Calculated properties

compound & symmetry & lab value & method & remark & Pugh's ductility index (B/G) & longitudinal speed of sound [km s⁻¹] & shear-wave speed cs [km s⁻¹] & Debye velocity [km s⁻¹] & Debye temperature [K] & amorphous limit of the lattice thermal conductivity [W m⁻¹ K⁻¹] \\
\hline
tetragonal Cr5Si3 & I4/mcm & Cr5Si3 (I4/mcm): Debye temperature = 502 K (film, Bloch-Grüneisen fit with parallel resistor, resistivity fit) & DFT-r2SCAN & metallic, and in good metals electrons carry most of the heat & 1.12 & 7.21 & 4.60 & 5.06 & 654 & 1.7 \\
rhombohedral CaLa2GeO6 & R-3 & - & DFT-r2SCAN & - & 2.54 & 5.92 & 3.01 & 3.37 & 426 & 1.2 \\